WC run on KGaSe2 in C2/c finished: average electron effective mass = 0.24 m_0
r²SCAN run on Au2K3I in #123 finished: average electron effective mass = 0.34 m_0
GGA-PBEsol run on CaPbF6 in R-3 finished: average electron effective mass = 0.62 m_0
r²SCAN run on RuLiF6 in #149 finished: average electron effective mass = 5.95 m_0
LDA run on Al4GaN5 in #82 (remark: doubtful) finished: average electron effective mass = 0.37 m_0
HSE06+D3(BJ) run on Sb2Se3S in #8 finished: average electron effective mass = 0.22 m_0
HLE17 run on Pt2PdK2Te4 in #69 finished: average electron effective mass = 0.65 m_0
GGA-PBEsol run on K4STe in #166 finished: average electron effective mass = 0.32 m_0
GGA-PBEsol run on PbIrNb in #216 finished: average electron effective mass = 0.24 m_0
AK13 run on Ge3Si5C8 in #156 finished: average electron effective mass = 0.43 m_0
r²SCAN run on Pb6S3Se2Te in #156 (remark: doubtful) finished: average electron effective mass = 0.42 m_0
GGA-PBEsol run on NaCs2AsBr5Cl in #107 finished: average electron effective mass = 0.41 m_0
GGA-PBEsol run on MgAgBO3 in #2 finished: average electron effective mass = 0.50 m_0
optPBE-vdW run on Sn4S6TeSe in P3m1 finished: average electron effective mass = 0.44 m_0
r²SCAN run on TlKI2 in #160 finished: average electron effective mass = 0.37 m_0
LDA run on SnLu2MgO6 in #148 finished: average electron effective mass = 0.38 m_0
GGA-PBEsol run on Sc2Se2O6ClF in #6 finished: average electron effective mass = 2.04 m_0
GGA-PBEsol run on InCa2NaBr6 in #146 finished: average electron effective mass = 0.78 m_0
r²SCAN+rVV10 run on Cu2SiS3 in Imm2 finished: average electron effective mass = 0.40 m_0
r²SCAN run on ZnCaSrS3 in #15 finished: average electron effective mass = 0.34 m_0
r²SCAN+D4 run on CsHgBiBr3Cl3 in P1 finished: average electron effective mass = 1.09 m_0
HSE run on Ag2GaBSe3S in P1 finished: average electron effective mass = 0.16 m_0
r²SCAN run on NbCuF6 in #225 (remark: doubtful) finished: average electron effective mass = 3.81 m_0
r²SCAN run on Rb2MgSiSe4 in I-42m (remark: doubtful) finished: average electron effective mass = 0.59 m_0
HSE run on Ge2Bi2S5 in P-3m1 finished: average electron effective mass = 0.23 m_0
HSE run on In4PAs2Sb in P-4m2 finished: average electron effective mass = 0.03 m_0
GGA-PBEsol run on SiC3O8 in #5 finished: average electron effective mass = 1.67 m_0
GGA-PBEsol run on LaSb2O4Br in #123 finished: average electron effective mass = 0.24 m_0
r²SCAN run on Sr3Hf2PbO9 in P-3m1 finished: average electron effective mass = 0.53 m_0
r²SCAN+rVV10 run on NaNCO in #160, at p = 10 GPa finished: average electron effective mass = 0.59 m_0
r²SCAN run on Cd2Mg2SSe2Te in #38 finished: average electron effective mass = 0.18 m_0
LDA run on B2Al2PAs3 in Cm (remark: doubtful) finished: average electron effective mass = 0.26 m_0